Calculated properties

NiSb [Fm-3m] was studied in LDA, where its N(E) within ~0.2 eV of E$_{F}$ equals 0.603 states/eV per atom, its mean magnitude of the group velocity on the Fermi surface equals 9.189 10⁵ m/s and its energy relative to the P63/mmc phase equals 297.7 meV atom⁻¹.
Co$_{7}$Cu$_{3}$ [P3m1] (lattice fixed to that of Co$_{7}$Pd$_{3}$) was studied in GGA-PBE, where its N(E) within ~0.2 eV of E$_{F}$ equals 0.858 states/eV per atom, its spin polarization around the Fermi energy equals -61.48 % and its maximum local spin moment equals 1.733 Bohr magnetons.
FeCo$_{5}$ [P-3m1] was studied in WC, where its N(E) within ~0.2 eV of E$_{F}$ equals 1.109 states/eV per atom, its spin polarization around the Fermi energy equals -66.27 % and its maximum local spin moment equals 2.421 Bohr magnetons.
Within GGA-PBE, YPdGa$_{2}$ [Cmmm] is found to have a N(E) within ~0.2 eV of E$_{F}$ of 0.521 states/eV per atom.